Calculations on NiMn2GeO6 (R3) (double counting: following, bands: r2scan, kelvin: 600, wavelength: 633) with r2SCAN+DMFT at 600 K with no U on the anions, paramagnetic, at long wavelengths yield a n(ω→0) from DMFT of 2.19. Calculations on chalcopyrite CdSnAs2 (temperature: 300) with DFT (r2SCAN) yield a four-phonon contribution to the total scattering rate of heat-carrying phonons at 300 K (BTE, r2SCAN) of 19.1 %, a Λ at κ_cum/κL = 0.5 (r2SCAN phonon BTE, 300 K) of 255.7 nm and a r2SCAN gain in phonon thermal conductivity at 300 K with all elements monoisotopic of 1.2 %.